Relaxed structures from a DFT study of an O vacancy near the interface of HfO2 on GaN(0001)

They can include metastable forms and reference structures, such as a clean host or a free molecule. Learned potentials proposed many of the starting structures, and made any amorphous part.

A reaction's end (Ga75H5Hf36N75O72, charge +1), relaxed in r2SCAN:
263
Lattice="11.4785 0 0 -0.4415 11.47 0 0.3635 -0.1144 23.3649" pbc="T T T"
N 6.722 0.416 0.096
N 8.943 2.6 0.074
N 5.78 3.365 0.071
N 2.564 3.979 0.096
N 10.978 4.729 0.14
N 4.898 6.375 0.093
N 1.838 7.028 0.14
N 10.249 7.87 0.082
N 0.992 10.254 0.104
N 0.571 1.587 0.171
N 7.001 8.628 0.182
N 4.169 9.341 0.194
N 8.015 5.63 0.253
N 9.331 10.928 0.327
N 3.668 0.977 0.356
Ga 4.374 4.562 0.71
Ga 0.557 8.431 0.695
Ga 8.815 9.078 0.717
Ga 8.485 0.844 0.793
Ga 10.731 2.911 0.811
Ga 7.543 3.785 0.783
Ga 1.264 5.262 0.8
Ga 9.836 6.109 0.827
Ga 5.84 10.07 0.832
Ga 2.801 10.591 0.754
Ga 5.391 1.619 0.88
Ga 2.249 2.203 0.888
Ga 6.636 6.856 0.935
Ga 3.564 7.607 0.881
Ga -0.334 11.385 0.992
N 4.454 4.572 2.711
N 0.522 8.393 2.699
N 8.891 9.136 2.716
N 8.478 0.764 2.757
N 5.388 1.54 2.808
N 2.279 2.257 2.824
N 10.687 3.003 2.782
N 7.584 3.815 2.753
N 1.368 5.316 2.76
N 9.786 6.102 2.777
N 6.674 6.854 2.839
N 3.591 7.619 2.809
N 5.836 9.973 2.79
N 2.741 10.666 2.751
N -0.364 11.416 2.885
Ga 6.722 0.27 3.429
Ga 3.618 0.977 3.407
Ga 8.913 2.537 3.412
Ga 5.806 3.335 3.397
Ga 2.71 4.057 3.402
Ga 11.096 4.801 3.409
Ga 8.029 5.587 3.427
Ga 4.898 6.33 3.425
Ga 1.808 7.105 3.392
Ga 10.236 7.897 3.377
Ga 7.14 8.665 3.407
Ga 4.069 9.417 3.401
Ga 0.995 10.138 3.421
Ga 9.318 10.913 3.411
Ga 0.517 1.751 3.463
N 10.235 7.887 5.349
N 6.72 0.241 5.375
N 3.623 0.991 5.361
N 0.52 1.764 5.405
N 8.918 2.531 5.378
N 5.824 3.31 5.355
N 2.728 4.062 5.366
N 11.111 4.819 5.374
N 8.029 5.592 5.381
N 4.927 6.349 5.374
N 1.832 7.112 5.358
N 7.147 8.648 5.365
N 4.065 9.405 5.364
N 0.974 10.16 5.378
N 9.342 10.929 5.367
Ga 8.481 0.741 6.015
Ga 5.392 1.514 5.978
Ga 2.3 2.267 5.99
Ga 10.68 3.044 6.032
Ga 7.592 3.805 6.003
Ga 4.497 4.569 6.001
Ga 1.399 5.331 6.003
Ga 9.799 6.107 6.004
Ga 6.694 6.87 6.003
Ga 3.6 7.626 5.995
Ga 0.514 8.381 6.011
Ga 8.909 9.15 6.013
Ga 5.828 9.923 6.001
Ga 2.742 10.678 5.997
Ga 11.114 11.437 5.992
N 11.562 -0.015 7.949
N 5.412 1.501 7.926
N 2.313 2.265 7.943
N 2.743 10.685 7.95
N 8.492 0.732 7.975
N 10.7 3.052 8.011
N 7.607 3.799 7.963
N 4.519 4.565 7.953
N 1.412 5.332 7.974
N 9.8 6.107 7.97
N 6.695 6.874 7.967
N 3.603 7.622 7.964
N 0.513 8.383 7.974
N 8.914 9.159 7.971
N 5.829 9.919 7.957
Ga 6.719 0.226 8.594
Ga 3.656 1.001 8.56
Ga 0.561 1.751 8.591
Ga 8.924 2.511 8.588
Ga 5.836 3.271 8.568
Ga 2.754 4.048 8.556
Ga 11.126 4.858 8.627
Ga 8.026 5.6 8.578
Ga 4.93 6.352 8.6
Ga 1.842 7.119 8.607
Ga 10.219 7.889 8.632
Ga 7.152 8.659 8.621
Ga 4.065 9.408 8.581
Ga 0.967 10.184 8.558
Ga 9.377 10.928 8.627
N 3.699 1.005 10.503
N 5.857 3.248 10.518
N 2.794 4.031 10.5
N 8.007 5.598 10.53
N 4.052 9.414 10.539
N 0.965 10.2 10.497
N 6.739 0.213 10.553
N 0.599 1.767 10.576
N 8.941 2.5 10.575
N 11.144 4.881 10.638
N 4.905 6.349 10.577
N 1.822 7.116 10.601
N 10.208 7.897 10.592
N 7.145 8.67 10.579
N 9.407 10.933 10.591
Ga 2.406 2.261 11.133
Ga 10.729 3.057 11.053
Ga 7.599 3.805 11.066
Ga 4.548 4.526 11.147
Ga 0.488 8.451 11.11
Ga 2.731 10.709 11.088
Ga 11.601 -0.022 11.236
Ga 8.495 0.681 11.171
Ga 5.444 1.482 11.233
Ga 1.506 5.277 11.16
Ga 6.694 6.894 11.154
Ga 3.589 7.657 11.18
Ga 5.799 9.928 11.208
Ga 9.736 6.137 11.271
Ga 8.902 9.166 11.337
O 10.724 2.965 12.936
H 8.843 9.27 12.892
O 2.513 10.998 12.878
O 2.553 2.339 13.037
O 7.637 3.783 12.972
O 4.811 4.185 12.981
O 2.12 5.256 12.977
O 9.269 6.293 13.036
O 6.405 6.897 12.999
O 0.61 8.626 12.989
O 0.326 0.1 13.111
O 8.42 0.633 13.085
O 5.484 1.23 13.085
O 3.383 7.904 13.065
O 5.65 9.917 13.076
Hf 8.974 2.556 13.84
Hf 1.558 7.05 13.867
Hf 0.757 1.932 13.959
Hf 6.432 5.1 14.089
Hf 3.885 0.757 14.217
Hf 5.107 8.034 14.187
H 6.583 1.93 14.275
Hf 1.171 10.184 14.339
Hf 3.414 4.35 14.431
Hf 6.792 11.07 14.44
O 11.436 6.001 14.63
O 4.685 6.085 14.611
O 7.261 1.818 15.006
Hf 9.451 6.354 14.96
O 6.772 9.015 14.991
O 1.863 0.792 15.16
O 1.491 3.397 15.224
O 3.015 10.418 15.194
O 10.385 1.829 15.329
O 2.401 5.938 15.427
O 3.952 2.457 15.501
O 7.485 6.16 15.529
O 1.39 8.283 15.474
O 5.517 0.279 15.607
O 5.811 4.114 15.753
O 11.252 10.186 15.784
O 8.385 10.891 15.865
O 4.249 8.372 16.121
O 9.645 8.022 16.188
Hf 0.675 4.966 16.272
Hf 10.645 0.212 16.678
O 9.906 5.211 16.658
Hf 7.784 8.983 16.689
Hf 5.834 2.207 16.764
Hf 9.381 3.187 16.829
Hf 4.124 10.349 16.905
Hf 2.941 7.132 17.019
Hf 2.47 2.227 17.09
Hf -0.04 8.616 17.178
O 2.434 4.383 17.333
O 4.642 5.917 17.336
O 6.14 10.075 17.255
O 7.49 3.378 17.376
Hf 6.651 5.449 17.382
O 0.762 1.265 17.516
O 0.643 6.595 17.486
O 3.504 0.524 17.727
O 11.343 3.731 17.666
O 6.963 7.481 17.83
O 2.045 8.922 17.862
O 9.751 1.489 18.017
O 4.364 2.824 18.136
O 10.613 10.23 18.188
O 6.1 0.922 18.366
O 8.405 5.73 18.73
O 8.192 9.617 18.677
Hf 3.813 4.754 18.801
Hf 10.369 5.588 18.81
O 4.347 9.952 18.942
O 3.019 6.729 19.074
O 10.351 7.641 19.061
Hf 11.459 2.29 19.206
O 5.869 4.785 19.204
Hf 6.364 10.571 19.225
O 2.03 2.771 19.306
Hf 4.303 1.043 19.679
O 10.033 3.734 19.673
Hf 7.943 7.553 19.671
Hf 2.809 8.932 19.747
Hf 9.63 10.491 19.967
O 11.38 0.58 20.309
O 6.433 8.859 20.383
O 2.321 10.739 20.386
O 8.354 0.176 20.457
O 5.522 2.474 20.709
O 5.717 0.036 20.809
O 1.326 5.14 20.775
O 3.888 4.716 20.935
O 1.327 7.9 20.856
O 10.021 5.922 21.01
O 9.021 8.737 20.985
Hf 6.135 4.386 21.141
O 6.896 6.429 21.128
O 3.989 7.928 21.117
O 11.151 9.87 21.24
O 2.932 1.507 21.302
O 11.633 2.855 21.307
O 7.914 3.416 21.266
Hf 10.815 7.827 21.3
Hf 2.095 3.356 21.43
Hf 2.627 6.44 21.444
Hf 7.094 1.356 21.535
Hf 1.405 -0.033 21.636
Hf 9.966 3.948 21.692
Hf 5.788 8.001 22.042
H 8.259 5.757 22.629
H 3.998 0.97 22.704
H 9.791 10.823 22.679

A reaction's end (Ga75H5Hf36N75O72, charge +1), relaxed in r2SCAN:
263
Lattice="11.4785 0 0 -0.4415 11.47 0 0.3635 -0.1144 23.3649" pbc="T T T"
N 8.906 2.631 0.048
N 6.708 0.442 0.073
N 0.584 1.671 0.114
N 5.756 3.421 0.062
N 10.948 4.741 0.143
N 4.863 6.42 0.146
N 10.252 7.887 0.082
N 0.992 10.289 0.095
N 2.548 4.021 0.153
N 1.832 7.059 0.196
N 7.002 8.658 0.201
N 4.149 9.37 0.202
N 3.648 1.02 0.324
N 7.993 5.663 0.263
N 9.329 10.964 0.304
Ga 4.352 4.603 0.741
Ga 0.544 8.464 0.709
Ga 8.826 9.102 0.707
Ga 8.473 0.875 0.779
Ga 5.38 1.662 0.848
Ga 10.689 2.948 0.792
Ga 7.528 3.819 0.777
Ga 1.229 5.292 0.832
Ga 9.819 6.127 0.822
Ga 5.838 10.102 0.839
Ga 2.79 10.633 0.755
Ga 2.244 2.246 0.912
Ga 3.539 7.641 0.935
Ga -0.333 11.45 0.94
Ga 6.629 6.884 0.954
N 8.466 0.788 2.744
N 4.441 4.601 2.734
N 0.508 8.425 2.711
N 8.885 9.164 2.713
N 2.731 10.698 2.748
N 0.069 -0.015 2.845
N 5.375 1.566 2.784
N 2.267 2.281 2.84
N 10.669 3.025 2.775
N 7.571 3.84 2.75
N 1.345 5.344 2.789
N 9.772 6.126 2.78
N 3.575 7.651 2.848
N 5.824 9.999 2.79
N 6.664 6.882 2.855
Ga 6.711 0.299 3.42
Ga 3.612 1.005 3.41
Ga 8.899 2.56 3.409
Ga 5.796 3.357 3.396
Ga 2.692 4.086 3.415
Ga 11.071 4.821 3.42
Ga 8.018 5.611 3.435
Ga 4.89 6.36 3.443
Ga 1.787 7.135 3.413
Ga 10.22 7.92 3.384
Ga 7.136 8.694 3.41
Ga 4.057 9.451 3.412
Ga 0.976 10.176 3.414
Ga 9.316 10.94 3.398
Ga 0.496 1.777 3.463
N 6.713 0.26 5.366
N 3.613 1.01 5.364
N 0.501 1.782 5.407
N 8.907 2.548 5.377
N 5.816 3.328 5.353
N 2.712 4.083 5.376
N 11.091 4.833 5.388
N 8.018 5.612 5.389
N 4.919 6.374 5.387
N 1.816 7.133 5.375
N 10.218 7.904 5.358
N 7.14 8.67 5.37
N 4.056 9.427 5.367
N 0.955 10.183 5.375
N 9.335 10.948 5.361
Ga 11.54 -0.012 6.005
Ga 8.474 0.758 6.014
Ga 5.387 1.531 5.974
Ga 2.281 2.285 5.986
Ga 10.663 3.059 6.047
Ga 7.585 3.823 6.005
Ga 4.487 4.589 5.995
Ga 1.378 5.35 6.013
Ga 9.784 6.125 6.022
Ga 6.689 6.892 6.015
Ga 3.587 7.648 6.002
Ga 0.495 8.402 6.017
Ga 8.9 9.172 6.026
Ga 5.82 9.943 6.003
Ga 2.728 10.692 5.992
N 5.411 1.511 7.918
N 2.291 2.277 7.939
N 4.51 4.583 7.94
N 2.73 10.681 7.94
N 11.547 -0.002 7.968
N 8.486 0.743 7.975
N 10.683 3.059 8.032
N 7.606 3.813 7.964
N 1.388 5.344 7.985
N 9.785 6.116 7.994
N 6.691 6.89 7.981
N 3.59 7.638 7.967
N 0.491 8.392 7.98
N 8.905 9.173 7.991
N 5.821 9.93 7.956
Ga 3.644 1.003 8.515
Ga 5.83 3.292 8.547
Ga 2.747 4.064 8.533
Ga 6.719 0.229 8.596
Ga 0.544 1.764 8.612
Ga 8.905 2.518 8.611
Ga 8.012 5.608 8.603
Ga 4.919 6.369 8.597
Ga 1.828 7.133 8.606
Ga 7.14 8.678 8.643
Ga 4.064 9.419 8.591
Ga 0.955 10.187 8.557
Ga 11.104 4.862 8.655
Ga 10.203 7.896 8.661
Ga 9.359 10.944 8.654
N 3.686 0.994 10.437
N 6.744 0.211 10.55
N 5.848 3.274 10.484
N 2.795 4.046 10.47
N 0.959 10.185 10.493
N 0.589 1.77 10.625
N 8.913 2.497 10.6
N 7.987 5.598 10.562
N 4.894 6.366 10.567
N 1.811 7.118 10.595
N 10.193 7.888 10.633
N 7.132 8.691 10.601
N 4.06 9.418 10.551
N 9.385 10.947 10.628
N 11.117 4.869 10.681
Ga 5.431 1.5 11.139
Ga 2.432 2.268 11.065
Ga 10.689 3.047 11.114
Ga 7.575 3.8 11.1
Ga 4.548 4.545 11.13
Ga 1.494 5.277 11.131
Ga 0.483 8.443 11.133
Ga 2.73 10.711 11.06
Ga 11.598 -0.052 11.235
Ga 8.468 0.689 11.24
Ga 6.673 6.913 11.156
Ga 3.577 7.663 11.185
Ga 9.704 6.131 11.331
Ga 5.793 9.954 11.28
Ga 8.886 9.169 11.367
O 5.455 1.312 12.941
O 2.13 5.238 12.933
H 8.84 9.269 12.92
O 2.553 10.987 12.852
O 2.656 2.326 12.955
O 10.634 2.821 12.994
O 7.61 3.731 13.02
O 4.856 4.261 12.958
O 6.385 6.944 13
O 0.64 8.597 13.012
O 0.375 -0.016 13.11
O 9.199 6.209 13.106
O 3.374 7.877 13.072
O 8.371 0.649 13.2
O 5.663 9.965 13.151
Hf 0.848 1.846 13.781
Hf 1.538 6.985 13.873
Hf 8.866 2.547 13.97
Hf 4.029 0.767 14.109
Hf 6.444 5.164 14.097
Hf 5.093 8.065 14.191
Hf 1.298 10.134 14.341
Hf 3.397 4.317 14.365
O 11.418 5.936 14.634
O 4.703 6.079 14.651
Hf 6.949 11.015 14.653
O 1.503 3.359 15.02
Hf 9.437 6.171 15.039
O 6.821 8.956 14.98
O 1.971 0.786 15.105
O 3.185 10.384 15.132
O 10.699 1.675 15.336
O 4.037 2.46 15.423
O 2.39 5.842 15.411
O 5.662 0.389 15.529
O 1.512 8.211 15.477
O 7.448 6.309 15.642
O 7.891 1.796 15.688
O 6 4.078 15.743
O -0.072 10.108 15.815
O 8.588 10.636 15.872
H 11.145 2.317 15.986
Hf 0.65 4.804 16.23
O 4.314 8.333 16.171
O 9.692 7.873 16.293
Hf 10.7 0.012 16.74
Hf 5.942 2.214 16.721
Hf 7.784 8.708 16.691
O 9.898 5.124 16.808
Hf 4.266 10.353 16.846
Hf 2.523 2.055 16.899
Hf 9.15 3.053 17.002
Hf 2.968 7.06 16.975
O 6.297 10.153 17.117
O 11.316 3.258 17.227
O 2.384 4.141 17.218
Hf 0.044 8.512 17.204
O 4.517 5.723 17.28
Hf 6.526 5.462 17.449
O 0.642 6.44 17.441
O 0.905 1.069 17.599
O 3.568 0.418 17.674
O 7.365 3.491 17.694
O 2.03 8.803 17.89
O 9.76 1.336 18.029
O 6.725 7.507 17.963
O 4.322 2.71 18.13
O 10.659 10.127 18.209
O 6.128 0.875 18.339
O 8.351 5.89 18.73
O 8.216 9.498 18.668
Hf 3.634 4.596 18.829
Hf 10.304 5.73 18.754
O 4.451 9.811 18.839
O 2.961 6.597 19.047
Hf 11.519 2.264 19.121
O 10.648 7.689 19.105
Hf 6.422 10.534 19.16
O 5.706 4.835 19.269
O 1.896 3.141 19.421
O 10.105 3.796 19.423
Hf 4.351 1.002 19.64
Hf 2.878 8.847 19.716
Hf 7.812 7.566 19.798
Hf 9.669 10.44 19.954
O 11.462 0.54 20.241
O 8.39 0.135 20.425
O 2.451 10.68 20.373
O 6.436 8.938 20.497
O 5.76 -0.001 20.749
O 5.526 2.43 20.708
O 1.427 7.928 20.919
O 3.79 4.635 20.984
O 9.938 5.939 20.963
O 9.074 8.682 20.965
O 1.198 5.215 21.093
O 4.045 7.843 21.065
O 2.858 1.536 21.151
O 11.469 2.814 21.238
O 7.903 3.414 21.184
Hf 6.051 4.356 21.155
O 6.821 6.423 21.2
O 11.181 9.839 21.229
Hf 10.899 7.785 21.283
Hf 7.121 1.318 21.487
Hf 1.932 3.352 21.54
Hf 2.658 6.405 21.536
Hf 1.476 -0.088 21.559
Hf 9.908 3.967 21.574
Hf 5.74 8.034 22.119
H 8.234 5.783 22.638
H 3.972 1.018 22.673
H 9.778 10.864 22.656

A reaction's end (Ga75H5Hf36N75O72, charge +1), relaxed in r2SCAN:
263
Lattice="11.4785 0 0 -0.4415 11.47 0 0.3635 -0.1144 23.3649" pbc="T T T"
N 6.717 0.415 0.082
N 8.948 2.599 0.07
N 5.779 3.358 0.075
N 2.57 3.973 0.112
N 10.982 4.727 0.136
N 4.903 6.369 0.092
N 1.837 7.021 0.138
N 10.251 7.867 0.072
N 0.997 10.248 0.1
N 0.573 1.59 0.171
N 7.004 8.629 0.19
N 4.169 9.337 0.196
N 8.017 5.628 0.253
N 9.332 10.924 0.319
N 3.671 0.969 0.372
Ga 4.378 4.558 0.718
Ga 0.554 8.426 0.695
Ga 8.82 9.074 0.715
Ga 8.483 0.842 0.781
Ga 10.733 2.911 0.811
Ga 7.545 3.781 0.778
Ga 1.263 5.259 0.805
Ga 9.839 6.107 0.822
Ga 5.842 10.071 0.837
Ga 2.802 10.585 0.764
Ga 5.393 1.615 0.884
Ga 2.248 2.193 0.899
Ga 6.637 6.854 0.936
Ga 3.565 7.598 0.88
Ga -0.335 11.387 0.982
N 8.472 0.759 2.749
N 4.449 4.57 2.717
N 0.515 8.389 2.699
N 8.886 9.131 2.716
N 5.383 1.535 2.812
N 2.272 2.253 2.833
N 10.68 3.001 2.783
N 7.578 3.812 2.75
N 1.361 5.313 2.764
N 9.78 6.099 2.775
N 6.669 6.851 2.84
N 3.584 7.614 2.808
N 5.83 9.97 2.792
N 2.733 10.66 2.756
N -0.371 11.413 2.879
Ga 6.717 0.267 3.43
Ga 3.611 0.972 3.41
Ga 8.905 2.532 3.409
Ga 5.801 3.331 3.398
Ga 2.701 4.055 3.405
Ga 11.086 4.798 3.413
Ga 8.024 5.584 3.427
Ga 4.893 6.329 3.428
Ga 1.801 7.103 3.395
Ga 10.228 7.892 3.381
Ga 7.135 8.661 3.407
Ga 4.061 9.412 3.403
Ga 0.984 10.135 3.423
Ga 9.312 10.909 3.409
Ga 0.506 1.746 3.463
N 6.708 0.236 5.376
N 3.607 0.986 5.364
N 0.5 1.759 5.405
N 8.904 2.525 5.376
N 5.811 3.308 5.355
N 2.711 4.061 5.368
N 11.094 4.814 5.379
N 8.017 5.59 5.381
N 4.915 6.35 5.377
N 1.817 7.109 5.362
N 10.22 7.882 5.354
N 7.136 8.644 5.367
N 4.051 9.4 5.363
N 0.957 10.155 5.381
N 9.329 10.923 5.367
Ga 8.468 0.736 6.017
Ga 5.377 1.51 5.973
Ga 2.279 2.265 5.986
Ga 10.663 3.039 6.037
Ga 7.58 3.802 6
Ga 4.481 4.568 5.996
Ga 1.381 5.329 6.008
Ga 9.783 6.103 6.013
Ga 6.684 6.867 6.009
Ga 3.585 7.624 5.999
Ga 0.498 8.378 6.018
Ga 8.896 9.146 6.021
Ga 5.814 9.916 5.999
Ga 2.727 10.67 5.997
Ga 11.098 11.433 5.999
N 5.389 1.497 7.92
N 2.281 2.266 7.936
N 4.496 4.567 7.945
N 2.721 10.674 7.949
N 11.54 -0.018 7.958
N 8.472 0.724 7.978
N 10.673 3.045 8.018
N 7.591 3.797 7.958
N 1.384 5.331 7.981
N 9.778 6.1 7.983
N 6.681 6.872 7.976
N 3.581 7.624 7.967
N 0.489 8.38 7.981
N 8.896 9.153 7.983
N 5.808 9.909 7.953
Ga 3.623 0.998 8.538
Ga 5.817 3.274 8.548
Ga 2.731 4.046 8.546
Ga 6.693 0.214 8.583
Ga 0.534 1.749 8.604
Ga 8.896 2.506 8.594
Ga 11.098 4.846 8.642
Ga 8.005 5.592 8.593
Ga 4.909 6.354 8.596
Ga 1.821 7.119 8.611
Ga 10.198 7.88 8.649
Ga 7.131 8.661 8.635
Ga 4.049 9.408 8.594
Ga 0.944 10.179 8.566
Ga 9.358 10.923 8.638
N 6.701 0.201 10.536
N 3.648 1.006 10.468
N 5.832 3.258 10.487
N 2.766 4.034 10.488
N 0.937 10.193 10.507
N 0.564 1.765 10.593
N 8.897 2.484 10.582
N 7.98 5.585 10.553
N 4.882 6.356 10.569
N 1.799 7.116 10.604
N 10.186 7.88 10.615
N 7.119 8.681 10.595
N 4.036 9.418 10.557
N 9.38 10.928 10.61
N 11.107 4.859 10.663
Ga 2.375 2.265 11.124
Ga 10.677 3.037 11.092
Ga 7.563 3.788 11.091
Ga 4.525 4.529 11.117
Ga 1.472 5.277 11.141
Ga 6.669 6.9 11.146
Ga 0.466 8.447 11.131
Ga 2.708 10.715 11.082
Ga 8.445 0.663 11.15
Ga 5.399 1.491 11.163
Ga 3.568 7.658 11.188
Ga 11.579 -0.029 11.258
Ga 9.706 6.122 11.305
Ga 5.775 9.94 11.268
Ga 8.88 9.156 11.354
O 4.8 4.223 12.949
H 8.853 9.244 12.909
O 2.494 11.023 12.869
O 5.384 1.282 12.972
O 2.521 2.377 13.029
O 10.592 2.843 12.962
O 7.587 3.702 13.002
O 2.083 5.256 12.956
O 6.4 6.926 12.993
O 0.613 8.624 13.014
O 0.314 0.076 13.137
O 8.312 0.594 13.1
O 9.24 6.23 13.079
O 3.384 7.893 13.077
O 5.653 9.941 13.143
Hf 8.829 2.393 13.898
Hf 1.552 7.045 13.882
Hf 0.712 1.925 13.964
Hf 6.409 5.122 14.061
Hf 3.917 0.829 14.15
Hf 5.125 8.064 14.185
Hf 3.351 4.341 14.354
Hf 1.235 10.188 14.351
O 11.437 5.984 14.649
O 4.688 6.072 14.619
Hf 6.867 11.062 14.625
Hf 9.464 6.364 15.005
O 6.833 8.986 14.999
H 8.949 3.922 15.095
O 1.844 0.793 15.164
O 1.48 3.396 15.204
O 3.093 10.465 15.175
O 10.447 1.867 15.364
O 2.4 5.896 15.437
O 5.579 0.409 15.532
O 7.779 1.744 15.543
O 3.962 2.517 15.456
O 7.502 6.161 15.527
O 1.487 8.262 15.485
O 5.983 4.084 15.737
O -0.135 10.138 15.826
O 8.564 10.77 15.848
O 4.302 8.409 16.127
O 9.684 8.006 16.191
Hf 0.665 4.929 16.298
Hf 10.76 0.18 16.669
Hf 5.965 2.232 16.693
O 9.896 5.157 16.657
Hf 7.848 8.945 16.697
Hf 9.32 3.05 16.903
Hf 4.204 10.432 16.866
Hf 2.523 2.226 17.046
Hf 2.992 7.148 16.971
O 6.25 10.215 17.13
Hf 0.005 8.589 17.241
O 4.637 5.854 17.284
O 2.387 4.335 17.375
Hf 6.66 5.453 17.398
O 0.822 1.259 17.547
O 0.616 6.558 17.499
O 7.504 3.449 17.555
O 3.529 0.519 17.712
O 11.312 3.679 17.673
O 6.937 7.506 17.842
O 2.005 8.886 17.881
O 9.793 1.421 18.043
O 4.416 2.849 18.086
O 10.626 10.225 18.206
O 6.075 0.917 18.335
O 8.408 5.777 18.742
O 8.191 9.617 18.681
Hf 3.799 4.754 18.802
Hf 10.359 5.574 18.804
O 4.425 9.811 18.828
O 3.059 6.736 19.028
O 10.371 7.642 19.063
Hf 11.523 2.286 19.221
O 5.853 4.868 19.234
Hf 6.363 10.59 19.188
O 2.146 2.697 19.335
Hf 4.293 1.176 19.636
O 10.018 3.695 19.656
Hf 7.93 7.585 19.685
Hf 2.855 8.921 19.718
Hf 9.633 10.509 19.97
O 11.393 0.587 20.331
O 2.35 10.72 20.349
O 8.337 0.189 20.445
O 6.44 8.904 20.411
O 5.688 0.072 20.742
O 5.524 2.523 20.684
O 1.392 5.109 20.71
O 1.344 7.883 20.832
O 3.91 4.716 20.957
O 10.068 5.898 21
O 9.036 8.747 20.983
O 6.92 6.461 21.149
O 4.004 7.906 21.111
Hf 6.135 4.434 21.153
O 11.17 9.862 21.218
O 2.951 1.483 21.349
O 11.666 2.883 21.292
O 7.906 3.427 21.272
Hf 10.832 7.827 21.281
Hf 2.631 6.44 21.443
Hf 7.068 1.365 21.516
Hf 2.137 3.346 21.458
Hf 1.448 -0.064 21.623
Hf 9.966 3.932 21.679
Hf 5.792 8.02 22.051
H 8.264 5.759 22.629
H 3.992 0.958 22.719
H 9.798 10.818 22.672
